CoAl (cobalt aluminide) in Pm$\bar{3}$m, disorder due to antisite defects, Bragg–Williams S = 0.00 (1 perfect order, 0 complete disorder), ferromagnetic initial moments, no thermal vibrations, orientationally averaged by PBEsol + Kubo-Greenwood (remark: not checked against measurements; the lattice partly rebuilt itself on relaxing; a cell changed shape, which a film might not allow) -> residual electrical resistivity of the up-spin subband alone (initial moments taken as spin up) 240 μΩ-cm, residual resistivity ρ_↓ of the spin channel antiparallel to the initial magnetic moments 400 μΩ-cm